Simulation summary

When tetragonal bismuth antimonate (BiSbO$_4$) (I4$_1$/a, tetragonal) is calculated with r2SCAN, the electron effective mass is 0.72 m_e.
When HfZrTiTeO5 (P1) is calculated with r2SCAN+D3(BJ), the electron effective mass is 2.65 m_e.
We ran MVS on tetragonal Ga1 N2 Y1 (P$\bar{4}$m2, tetragonal) and found that its electron effective mass is 0.24 m_e.
When tetragonal Al1 Au1 Te2 (I$\bar{4}$2d, tetragonal) is calculated with LDA (remark: doubtful: the gap is so narrow that the bands may be inverted), the electron effective mass is 0.04 m_e.
We ran AM05 on cubic F2 H8 N1 P1 (F$\bar{4}$3m, cubic) and found that its electron effective mass is 0.77 m_e.
We ran r2SCAN on rhombohedral F6 Pb1 Re1 (R$\bar{3}$, rhombohedral) (remark: doubtful: it relaxed to a cell whose proportions differ from the given one's by over 8%) and found that its electron effective mass is 2.50 m_e.
We ran LDA on Al3PAs2 (P3m1) and found that its electron effective mass is 0.31 m_e.
When NaBr3 (P-1) is calculated with r2SCAN (remark: doubtful), the electron effective mass is 0.34 m_e.